{"formula": "normal-density amorphous SiO2 generated by bond switching", "case": "reaction Si-O + HBr → Si-Br + H-O of one molecule with one Si-O bond, at the bond with the lowest transition state found", "xc": "r2SCAN on r2SCAN+rVV10 geometries", "remark": "barely checked against measurements; the glass is a bond-switching model; probably about 0.2 eV too low, to judge by coupled cluster on molecules; the attacked bond doesn't fully break", "activation energy Ea from the lowest-energy pre-reaction state at the bond [eV]": 0.44}
{"formula": "hydrogen-passivated Ge(100)-2×1 surface with one hydrogen atom on each dimer atom", "case": "etch step (*Ge)2(*GeH)Ge(OCH3) + HCl(g) → (*Ge)2GeCl(OCH3) + *GeH2 (HCl breaking the Ge-Ge dimer bond), 1.28 nm² cell", "xc": "RPBE//r2SCAN+rVV10", "remark": "r2SCAN+rVV10 missed its lab check on barriers; a proton is already shared or passed in the adsorbed state", "activation barrier relative to the adsorbed reactants [eV]": 1.37}
{"formula": "Si(111) whose top-layer Si atoms each carry one Cl", "case": "etch step (*Si)2SiCl2 + Cl(g) → (*Si)SiCl3 + *Si• (Cl• breaking the Si-Si back bond; once the site has reacted with 1 Cl2), 1.15 nm² cell", "xc": "HSE06-D3(BJ)//r2SCAN+rVV10", "remark": "this method missed its lab check on barriers; an adsorbed atom starts beneath the surface; includes the strain of a crowded layer; semilocal DFT tends to lower or remove radicals' barriers", "activation barrier relative to the adsorbed state [eV]": 0.46}
{"formula": "β-Si3N4(0001) with 6.0 NH2 and 6.0 NH per nm²", "case": "etch step (*N)2SiF2 + HF(g) + HF(g) → (*N)SiF3 + *NH + HF(g) (HF breaking the Si-N back bond, with a second HF as the proton's relay; once the site has reacted with 1 HF; the site also has a dative bond to *NH2), 1.50 nm² cell", "xc": "ωB97M-V//r2SCAN+rVV10", "remark": "r2SCAN+rVV10 missed its lab check on barriers; a barrierless path may exist; a higher saddle may lie on the way; a lower path may exist; the saddle covers only a later part of the step", "activation barrier relative to the adsorbed state [eV]": 1.08, "TS energy relative to separated reactants [eV]": -0.37}
{"formula": "hydroxylated monoclinic HfO2(-111), with 2.3 terminal OH, 2.3 bridging OH and 2.3 H2O per nm²", "case": "reaction O-H* + SiH2(NEt2)2 → O-SiH2(NEt2)* + HNEt2 (first ligand exchange), 1.31 nm² cell", "xc": "rev-vdW-DF2//r2SCAN+rVV10", "remark": "r2SCAN+rVV10 missed its lab check on barriers; a lower path may exist; other bonds change too", "activation barrier relative to the adsorbed state [eV]": 1.13, "transition state energy with respect to the isolated reactants [eV]": 0.25, "reverse reaction barrier measured from an intermediate [eV]": 1.40, "overall kinetic barrier for reaction and desorption (largest cumulative climb between any state and a later one) [eV]": 1.13}